{"formula": "La5Pt4Au", "sg": "Immm", "xc": "r2SCAN", "ΔHf [eV/atom]": -1.17}
{"formula": "Ba2AlSiP", "sg": "P2_1/m", "xc": "r²SCAN+rVV10", "ΔHf [eV/atom]": -0.77}
{"formula": "Hf4Ir3Cu", "sg": "Pmm2", "xc": "r2SCAN", "ΔHf [eV/atom]": -0.82}
{"formula": "BaIr2Zn2B", "sg": "P4/mmm", "xc": "r2SCAN", "ΔHf [eV/atom]": -0.46}
{"formula": "Ba6PtIn2", "sg": "P21/c", "xc": "r2SCAN", "ΔHf [eV/atom]": -0.50}
{"formula": "Ba5Ag2N", "sg": "Fmmm", "xc": "r²SCAN+rVV10", "ΔHf [eV/atom]": -0.31}
{"formula": "Mg12Au2Ga5", "sg": "C2/m", "xc": "r2SCAN", "ΔHf [eV/atom]": -0.20}
{"formula": "AgZn2In", "sg": "Cm", "xc": "r2SCAN", "ΔHf [eV/atom]": 0.06}
{"formula": "La3RuPt", "sg": "Pnma", "xc": "r2SCAN", "ΔHf [eV/atom]": -0.69}
{"formula": "Ti8NiPd3", "sg": "P4/mmm", "xc": "r2SCAN", "ΔHf [eV/atom]": -0.41}
{"formula": "Ba2Cu3ZnF14", "sg": "C2/c", "xc": "r2SCAN", "ΔHf [eV/atom]": -2.64}
{"formula": "VCr3", "sg": "P4/mmm", "xc": "r2SCAN", "ΔHf [eV/atom]": 0.03}
{"formula": "NiFePa2O8", "sg": "I-4", "xc": "r²SCAN+U", "ΔHf [eV/atom]": -2.79}
{"formula": "Li8Hg3", "sg": "R-3m", "xc": "r2SCAN", "ΔHf [eV/atom]": -0.29}
{"formula": "Y2Rh4ZnGa3", "sg": "P-4m2", "xc": "r2SCAN", "ΔHf [eV/atom]": -0.82}
{"formula": "Mg2Ag5In3", "sg": "C2/m", "xc": "r2SCAN", "ΔHf [eV/atom]": -0.07}
{"formula": "TlAcNb2O7", "sg": "P4/mmm", "xc": "r2SCAN", "ΔHf [eV/atom]": -2.90}
{"formula": "SrCaSn(PO4)2", "sg": "P2_1/m", "xc": "r2SCAN", "ΔHf [eV/atom]": -2.73}
{"formula": "Rb4Np3HfS8", "sg": "R-3m", "xc": "r²SCAN+rVV10", "ΔHf [eV/atom]": -1.85}
{"formula": "PdCu5Ge2", "sg": "Pbam", "xc": "r2SCAN", "ΔHf [eV/atom]": -0.04}
{"formula": "AgRhF6", "sg": "Fm-3m", "xc": "r2SCAN", "ΔHf [eV/atom]": -1.52}
{"formula": "C16H12CdN6O4", "sg": "C2/c", "xc": "r²SCAN+rVV10", "ΔHf [eV/atom]": -0.22}
{"formula": "BaMg6Al3", "sg": "P2_1/c", "xc": "r2SCAN", "ΔHf [eV/atom]": -0.05}
{"formula": "Sr2Rh3CuSb4", "sg": "P-4m2", "xc": "r2SCAN", "ΔHf [eV/atom]": -0.70}
{"formula": "ScMg2In", "sg": "Amm2", "xc": "r2SCAN", "ΔHf [eV/atom]": -0.27}
{"formula": "V5GaSn2", "sg": "I4/mcm", "xc": "r2SCAN", "ΔHf [eV/atom]": -0.16}
{"formula": "Ti2Zn3Ga3", "sg": "Pmmm", "xc": "r2SCAN", "ΔHf [eV/atom]": -0.41}
{"formula": "CaPd4Zn2Al", "sg": "R-3m", "xc": "r2SCAN", "ΔHf [eV/atom]": -0.67}
{"formula": "RaPdO3", "sg": "P6_3/mmc", "xc": "r2SCAN", "ΔHf [eV/atom]": -1.60}
{"formula": "Pd2Pt3Ge2", "sg": "C2/m", "xc": "r2SCAN", "ΔHf [eV/atom]": -0.34}
{"formula": "Cs2Al2ZrMo6O24", "sg": "P-1", "xc": "r2SCAN", "ΔHf [eV/atom]": -2.48}
{"formula": "PrNi9In2", "sg": "P4/mbm", "xc": "r2SCAN", "ΔHf [eV/atom]": -0.19}